formula & space group & system & method & remark & result \\
\hline
CuHgO$_2$ & #12 & (0 1 0) surface, 9.0 Å thin film & r²SCAN & - & electron affinity 4.46 eV \\
AgMgSn & #216 & (1 1 0) surface, 4.6 Å thin film & HSE & doubtful: it includes the strain energy of another functional's geometry & surface energy 0.75 J/m² \\
B$_3$V & #166 & - & r2SCAN+D3(BJ) & - & formation energy -0.54 eV per atom \\
L12 Pt$_3$Ti & - & Ru at the Ti position (Ru$_\text{Ti}$), 1-in-8 replacement & GGA-PBEsol & doubtful & substitution energy 4.05 eV \\
Co$_3$FeGe & #63 & (1 1 0) surface, 7.6 Å thin film & r²SCAN & - & magnetic moment 1.65 μB per atom \\
InS$_2$Sc$_4$ & #63 & - & r²SCAN & - & density of states within about 0.4 eV of the Fermi level 0.601 states/eV per atom \\
C$_5$Hf$_3$NbV & #44 & (0 1 0) surface, 9.0 Å thin film & r²SCAN & - & mean distance to the nearest neighbour 2.176 Å; distance between the film's outermost nuclei 6.931 Å; shortest distance between two atoms 1.981 Å \\
Pt$_3$S$_2$Se$_2$Te$_2$ & #156 & neutral antisite Pt on the Te sublattice (Pt$_\text{Te}$) (site 2 of 2), pure-element reservoirs, 36-atom supercell & r2SCAN+rVV10 & - & formation energy 1.10 eV \\
CeLuGa2O6 & R32 & - & PBEsol+SOC & - & magnetic moment 0.09 μB per atom \\
CrMn$_4$Ti$_3$ & #229 & - & GGA-PBEsol & - & volume 12.1 Å³ per atom \\
O$_4$RuTa & #109 & (1 1 0) surface, 9.6 Å thin film & GGA-PBEsol & - & density of states within about 0.2 eV of the Fermi level 0.408 states/eV per atom; spin polarisation near the Fermi level -13.18 %; largest spin moment on one atom 0.586 μB \\
Bi$_2$Li$_4$Sr & #166 & (11$\bar{2}$0) surface, 4.8 Å thin film & HSE12+SOC & - & calculated smallest direct gap 0.920 eV \\
AgBSe2 & P-1 & sheet, 2 layers & HSE06+D3 & - & ionization energy 6.04 eV \\
O$_4$SiTi & #113 & neutral antisite Ti on the Si sublattice (Ti$_\text{Si}$), 48 atoms/cell & r²SCAN & - & calculated widest gap near the Fermi level 1.983 eV; calculated gap between filled and empty levels 1.983 eV \\
HgZn3STe3 & Amm2 & - & GGA-PBEsol & - & lowest optical phonon at the zone centre (negative if imaginary) 27.45 cm⁻¹ \\
ordered Mg$_{0.5}$Zn$_{0.25}$Hg$_{0.25}$S$_{0.25}$Se$_{0.75}$ & #6 & - & MACE-MPA-0 (machine-learned potential) & - & volume 26.2 Å³ per atom \\